crystal, symmetry, case, functional, remark, result
monoclinic S2SeTaTe5Ti3, "Pm, monoclinic", -, r2SCAN+D3(BJ), -, formation enthalpy -1.0 eV atom⁻¹
trigonal In3IrLa3Sn2, "P31m, trigonal", "neutral indium monovacancy, vs. pure elements, 27 atoms/cell", PET-OMat-S (machine-learned potential), -, defect formation energy 1.2 eV
α-GeTe, R3m, "Pb substituting for Ge, 1 in 27", r2SCAN, -, a-axis lattice constant 4.201 Å; relative variation of the volume per atom 1.228 %
trigonal Cd7HgS8, "P3m1, trigonal", "neutral cadmium monovacancy (site 4 of 7), vs. pure elements, 48 atoms/cell", PET-OMat-S (machine-learned potential), -, defect formation energy 3.7 eV
trigonal Ba3O9PbTi2, "P-3m1, trigonal", "chlorine at the oxygen position (next to 2 Ti), 1-in-18 replacement", r2SCAN, -, theoretical largest eigenvalue gap in the neighborhood of the Fermi level 1.510 eV; theoretical energy separation between the highest filled and lowest empty states 0.000 eV
Cs2O8IBr, I-4m2, -, r2SCAN, -, enthalpy of mixing ΔH_mix from the I41/amd end members CsO4Br and CsO4I 1.137 meV atom⁻¹
monoclinic Br2FeH4O2, "C2/m, monoclinic", "neutral oxygen monovacancy, vs. pure elements, 36 atoms/cell", r2SCAN+rVV10, doubtful: it includes the strain energy of another functional's geometry, defect formation energy 3.3 eV
Mn2Ge, Fmmm, -, r2SCAN, -, electron spin polarization in an energy window around E_F -41.67 %; largest on-site spin moment 3.942 Bohr magnetons
(11-20) rhombohedral AgCuF6 surface, "R-3, rhombohedral", 5.2 Å thick layer, r2SCAN, -, ionization potential (IP) 9.3 eV
(010) monoclinic AgPd3Te surface, "P21/m, monoclinic", 4.7 Å thick layer, PET-OMat-S (machine-learned potential), -, specific surface energy 0.6 J m⁻²
(11-20) rhombohedral Al5Co2NiRu2 surface, "R-3m, rhombohedral", 4.1 Å thick layer, PBEsol, -, net magnetic moment μ 0.2 μB per atom
Nb2W2SeTe7, P3m1, "Bi substituting for Te (site 6 of 7), 1 in 21", rev-vdW-DF2, -, ΔE_sub 1.3 eV
zincblende manganese mononitride, -, -, LDA, "doubtful: the average over energy may be far from the value at the Fermi level itself, and can even change the other way", density of states within about 0.4 eV of the Fermi energy 0.911 states/eV per atom
Cs2PtH4, P42/mnm, "neutral H vacancy (site 2 of 2), 28-atom cell", r2SCAN, -, net spin magnetisation per cell 1 Bohr magnetons; largest on-site spin moment 0.297 Bohr magnetons
(11-20) trigonal Hg3S2Se surface, "P3m1, trigonal", 6.3 Å thick layer, PBEsol, -, theoretical VBM–CBM gap 0.8 eV
rhombohedral Al2GaInP4, "R3m, rhombohedral", "neutral gallium monovacancy, supercell size: 32 atoms", PBEsol, doubtful: two programs disagree under PBEsol, net spin magnetisation per cell 0.992 Bohr magnetons